First-principles data

| crystal | symmetry | system | functional | remark | result |
|---|---|---|---|---|---|
| amorphous SiO₂ with an areal OH density of 4.1 groups/nm² | - | reaction O-H* + O-Ru(EtCp)* → (O)2Ru* + EtCpH (later ligand exchange; following O-H* + Ru(EtCp)(dmpd) → O-Ru(EtCp)* + Hdmpd; the grafted Ru is bonded to one O and one OH of the surface; dmpd = 2,4-dimethylpentadienyl), 1.45 nm² slab cell | r2SCAN+rVV10 | not checked against measurements; one patch of a glass that a learned potential made | reaction energy including product desorption, at the best site found 3.94 eV |
| amorphous In-Ga-Zn-O (In:Ga:Zn = 1:1:2) | - | Ga atom (neighbours O at 1.80, 1.85 and 1.87 Å; nearest metal Zn at 2.79 Å; 1.86 Å from the defect) with the most spin in its sphere at an O vacancy (charge +1; the missing O was bonded to 2 In, 1 Ga and 1 Zn; nearest metals Ga at 1.9 Å, In at 2.1 Å, Zn at 2.5 Å, In at 2.7 Å and Ga at 3.0 Å) | HSE06 on r2SCAN geometries | a learned potential made the glass; this form is never the stable one in HSE06 | atomic s spin population ρ_s in the PAW sphere 0.055 electrons; atomic p spin population (PAW sphere) 0.071 electrons; net spin of d character in the atom's projector augmented-wave sphere 0.011 electrons |
| H-covered Ge(110) | - | reaction Si2H6(g) + H* → SiH3* + SiH4(g) (exchange with a surface group; the molecule's Si atom gives one of its own H atoms to the leaving group, and takes the surface's) at a surface Ge atom, 1.36 nm² cell | r2SCAN+rVV10 | not checked against measurements | binding energy before reaction (negative if bound) -0.23 eV; E_rxn (separated products vs. separated reactants) -0.35 eV; reaction energy excluding product desorption (separated reactants to adsorbed products) -0.51 eV; energy cost of desorbing the gaseous product from the surface 0.16 eV |
| amorphous SiO2 between Mo(110) electrodes with 1.8 more O per nm² | - | O atom (bonded to 1 Si at 1.64 Å and 2 Mo at 2.15 to 2.16 Å; 1.6 Å into the amorphous SiO2 from the electrode's outer plane) in a stack | r2SCAN ΔSCF | atoms' shifts narrowly missed their lab check; one small model of the interface; the stack has a lower, rebuilt form; the shift's zero is unsure by a few tenths of an eV | core-level shift (CLS) of O 1s from its mean binding energy in amorphous SiO₂ between 3 and 5.5 Å from the metal -1.27 eV |
| AlB2-type yttrium diboride | P6/mmm | - | PBEsol + Boltzmann transport with electron-phonon scattering | the same calculation in r2SCAN missed its lab check on Hall coefficients for a constant mean free path; the functionals disagree on the Hall coefficient's sign | ordinary Hall coefficient for B ∥ a and ω_cτ ≪ 1 at 295 K (R_H < 0 for electrons) 0.652 ×10⁻¹⁰ m³/C; initial slope dρ_H/dB of the ordinary Hall resistivity at 295 K for B ∥ c (negative if electron-like) -1.09 ×10⁻¹⁰ m³/C; direction-averaged ordinary low-field Hall coefficient R_H at 295 K (negative for electrons) 0.072 ×10⁻¹⁰ m³/C |
| amorphous In-Ga-Zn oxide (In:Ga:Zn = 4:1:1) | - | O atom (bonded to 2 In and 1 Zn; 3.97 Å from the defect) at interstitial H (charge -1; as a hydroxyl; nearest metals In at 2.5 Å, Zn at 2.6 Å, In at 2.7 Å, In at 2.7 Å and In at 3.0 Å) | r2SCAN | such values missed their lab check; a learned potential made the glass; it may ionize in a larger cell; metals trap two of the electrons, and in HSE06 such forms are almost never as stable as charge +1 | electric quadrupole coupling constant C_Q of the O-17 nucleus 4.99 MHz; EFG asymmetry parameter η 0.45 |
| amorphous InGaZnO4 (cooled at 3 K/ps) | - | Ga atom (bonded to 4 O at 1.81 to 1.92 Å), defect-free, quenched sample 1 | LAK on r2SCAN geometries | such values missed their lab check; a learned potential made the glass; the sign means little, as η is near 1 | ⁷¹Ga QCC (C_Q) 14.1 MHz |
| gaseous BCl2(NH2)⁻ | - | doublet, anion of: aminodichloroborane | ωB97X-D3(BJ) | the ion is at best metastable | charge on the B atom from Hirshfeld population analysis (HPA) -0.16 e; Hirshfeld charge per Cl atom -0.31 e; amido ligand charge (Hirshfeld) -0.22 e; Hirshfeld spin population ρ_spin(B) 0.65; Hirshfeld spin on each Cl 0.11; spin population of the amido fragment from Hirshfeld analysis 0.13 |
| HCO adsorbed on N-terminated ε-TaN(10-11) | - | - | optB88-vdW//rev-vdW-DF2 | the same calculation in rev-vdW-DF2 missed its lab check | formation energy w.r.t. CH₄(g) + H₂O(g) + H₂(g) -0.71 eV |
| the reaction Ir(EtCp)* + H* → Ir* + EtCpH* on Ir(211) | - | EtCpH: 1-ethylcyclopentadiene | harmonic transition-state theory on r2SCAN+rVV10//rev-vdW-DF2 | the same calculation in rev-vdW-DF2 missed its lab check on barriers; the saddle is only one stage's, and another may be higher; DFT didn't follow the whole path | log10 of the forward rate constant in site⁻¹ s⁻¹ at 200 °C and unit coverages -3.6; log10 of the forward rate constant in site⁻¹ s⁻¹ at 300 °C and unit coverages -0.6; log10 of the forward rate constant in site⁻¹ s⁻¹ at 400 °C and unit coverages 1.5; log10 of the site-normalized backward rate constant in s⁻¹ at unit coverages, 300 °C 4.5 |
| amorphous Al2O3 with 7.2 OH per nm² | - | O atom (bonded to H and C, and to Al of the surface) of intact adsorbed tBuOH, coverage 0.90 per nm² | HSE06 ΔSCF on r2SCAN+rVV10 geometries | one small patch, and a learned potential made the glass; the surface is metastable, as it has a lower form | E_B(O 1s) (adsorbate-free surface E_vac = 0, calibrated to one experimental line) 539.29 eV; XPS chemical shift of O 1s from the substrate component 3.30 eV |
| Tm-doped m-ZrO₂ (P21/c), 12.5 cat% Tm, with 3.12% compensating O vacancies | - | fully relaxed, single Zr₂₈Tm₄O₆₂ SQS | HSE06 | not checked against measurements | smallest pseudocubic lattice constant 5.207 angstrom; intermediate pseudocubic lattice parameter 5.207 angstrom; longest pseudocubic lattice constant 5.359 angstrom |
| fragmentation of gaseous Co(OH)₂ into Co(OH) and OH⁻ upon electron capture | - | - | B2GP-PLYP-D3(BJ)//ωB97X-D3(BJ) | not checked against measurements | thermochemical onset at 0 K 2.77 eV |
| pristine (100) surface of TiN | - | reaction SiMe(NMe2)3 → SiMe(NMe2)2* + NMe2* (SiMe(NMe2)3 = tris(dimethylamino)(methyl)silane), lateral cell area: 1.16 nm² | rev-vdW-DF2//r2SCAN+rVV10 | not checked against measurements | ΔE_rxn (separated reactants → adsorbed products) -0.88 eV |
| amorphous Si3N4 with 4.3 NH2 and 4.3 NH per nm² | - | reaction [C6H5S]* + Ru(tmm)(CO)3 → [C6H5S]Ru(tmm)(CO)2* + CO (Ru(tmm)(CO)3 = tricarbonyl(trimethylenemethane)ruthenium) at a full inhibitor layer of benzenethiol (bound by PhSH + NH2* → C6H5S* + NH3; 3.4 per nm²), 1.16 nm² cell | ωB97M-V//r2SCAN+rVV10 | not checked against measurements; its edge-sharing tetrahedra may be unusually reactive; one patch of a glass that a learned potential made; the slab has a lower form | ΔE_rxn (separated reactants → adsorbed products) 1.67 eV; reaction energy including product desorption, relative to the separated reactants 1.82 eV |
| Pt(111) with adsorbed CHCHCHC | - | - | optB88-vdW//rev-vdW-DF2 | the same calculation in rev-vdW-DF2 missed its lab check | E_form using CH₄ gas and H₂ gas as references 4.18 eV |
| Si₀.₅Ge₀.₅(100)-2×1 with 1 ML of H (one on every dimer atom) | - | C atom (in C5H9O2; bonded to H, O and 2 C) of reacted acetylacetone (enol) (turned into C5H9O2 (with H from the slab, on Si)), surface concentration Γ = 0.82 nm⁻² | PBEsol ΔSCF on r2SCAN+rVV10 geometries | one random arrangement of the alloy; other products may be lower | E_B(C 1s) (adsorbate-free surface E_vac = 0, calibrated to one experimental line) 290.92 eV |
| hydrolysis of the Si–H bond of SiH₂F-H in water | - | neat H₂O, associative path, 3 added explicit H₂O | r2SCAN-D4/SMD//B3LYP-D4 | this method missed its lab check | overall free-energy barrier ΔG‡ (25 °C, largest climb from the reactants or any earlier minimum) 51.7 kJ mol⁻¹; lg(k/s⁻¹) per bond from Eyring theory in pure H2O at 25 °C 3.7 |
| reaction TiF4* + SiH3* → TiF3* + SiH3F* on Si-terminated C49-TiSi2(021) (axes a < c < b) | - | - | optB88-vdW//rev-vdW-DF2 | this method puts whole depositions too far uphill; the surface itself rearranges | reaction energy for separately adsorbed reactants and products -0.14 eV |
| dissociative electron attachment to gas-phase GaH₂(NH₃) yielding H⁻ and GaH(NH₃) | - | - | CCSD(T)//ωB97X-D3(BJ) | not checked against measurements | thermochemical onset at 0 K 1.25 eV |
| polar orthorhombic (Pca21) ZrO2 with Be on 6.25% of the cation sites and compensating vacancies on 3.12% of the O sites | - | stress-free, one quasi-random Zr30Be2O62 cell, uniform polarization reversal with oxygen crossing the cation planes, through Pbcm | HSE06 on r2SCAN+rVV10 geometries | not checked against measurements | ferroelectric switching energy barrier 160.5 meV per formula unit |
| gaseous SeH(vinyl) | - | name: hydrido(vinyl)selenium | ωB97X-D3(BJ) | - | charge on the Se atom from Hirshfeld population analysis (HPA) 0.01 e; Hirshfeld charge on the terminal H atom bonded to the central Se 0.05 e; Hirshfeld partial charge on the CH=CH2 group -0.06 e |
| ThSi2-type barium digermanide | I4₁/amd | r2SCAN-optimized geometry | r2SCAN + Boltzmann transport with a constant mean free path | this method missed its lab check; the bands' parts of the mean Hall coefficient nearly cancel, so unequal scattering could change even its sign | apparent carrier concentration from the magnitude of the mean Hall coefficient at 295 K 2.07 ×10²² cm⁻³; Hall-effect mobility at 295 K per nm of carrier mean free path 0.941 cm2/V·s |
| Al₂Lu | Fd3̄m | Alᵢ center | r2SCAN + transition-state theory with r2SCAN vibrations | this method missed its lab check on diffusion in compounds | lg D of the migrating defect, D in cm² s⁻¹, 300 °C -4.5 |
| amorphous WO₃ with 4.1 OH/nm² (model of the native oxide on W) | - | butanal adsorbed, lateral cell area: 1.46 nm² | ωB97M-V//r2SCAN+rVV10 | not checked against measurements; one patch of a glass that a learned potential made | molecular adsorption energy (negative if bound) -1.06 eV |
| NH₂NH adsorbed on Ru(0001) with an Cl precoverage of 6.9 nm⁻² | - | simulation cell of 1.02 nm² in the surface plane | RPBE//rev-vdW-DF2 | the same calculation in rev-vdW-DF2 missed its lab check on clean surfaces | E_form using NH₃ gas and H₂ gas as references 1.96 eV; ΔΔE_ads vs. clean surface (positive = weaker binding) 0.87 eV |
| initially bare Al(111), after adsorbing 29.0 O per nm² | - | removal of one surface atom as Al(g), 0.83 nm² cell | r2SCAN+rVV10 | not checked against measurements; a rebuilt layer, which a real surface needn't reach; an upper bound | energy required for removal at the least strongly held site found, any ligands being taken from the surface 3.87 eV |
| non-polar orthorhombic (Pbcn) HfO2 with La on 6.25% of the cation sites and compensating vacancies on 1.56% of the O sites, with the dopants filling adjacent cation planes in turn, normal to the polar phase's c axis | - | fully relaxed Hf₃₀La₂O₆₃ supercell | HSE06 on r2SCAN+rVV10 geometries | not checked against measurements | relative energy (polar Pca2_1 phase = 0) -0.1 meV per formula unit |
| the reaction MoO2Cl2* → MoO2Cl* + Cl* on Si-terminated Mo5Si3(110) | - | - | optB88-vdW//rev-vdW-DF2 | the same calculation in rev-vdW-DF2 missed its lab check; the barrier may be too low, as DFT didn't follow the whole path; it probably has a faster way to split | energy barrier for the surface reaction from the adsorbed initial state 0.46 eV; energy of the activated complex relative to the reactant in the gas phase -2.11 eV |
| Sb_4 cluster on Si(111):H with each top-layer Si atom bonded to one H | - | putative global minimum, unreacted with the surface | rev-vdW-DF2 | the same calculation in r2SCAN+rVV10 missed its lab check; rests on an intact structure that is metastable against reacting with the surface | binding energy per atom relative to isolated adatoms (positive = bound) 2.33 eV; energy cost of splitting off one atom as an isolated adatom 3.80 eV; energy cost of dividing into two surface-bound clusters with 2 and 2 atoms 2.95 eV |
| the gas-phase reaction C6H5NH2 + Si(O)(OSiH3)2 → Si(OH)(OSiH3)2(NHC6H5) | - | second reactant: a molecular model of a silanone, which is an Si=O; surface modeled: silica | transition-state theory with Eckart tunneling on PW6B95-D3(BJ)//ωB97X-D3(BJ) | not checked against measurements; in ωB97M-V at 300 °C it's limited by collisions, so only an upper bound; overstated, as the saddle lies below the reactants | log10 of the high-pressure-limit rate constant (cm³ molecule⁻¹ s⁻¹) at 100 °C -9.5; log10 of the high-pressure-limit rate constant (cm³ molecule⁻¹ s⁻¹) at 200 °C -9.5; log10 of the high-pressure-limit rate constant (cm³ molecule⁻¹ s⁻¹) at 300 °C -9.5; log10 of the high-pressure-limit rate constant (cm³ molecule⁻¹ s⁻¹) at 400 °C -9.9 |
| rutile TiO2 with 2 Y for Ti and 1 O vacancy in 8 formula units | - | lowest arrangement found, (110) film clamped to the lattice of SnO2, space group Imm2 | HSE06 on r2SCAN+rVV10 geometries | not checked against measurements; for one orientation of the dopants | calculated energy gap 4.1 eV |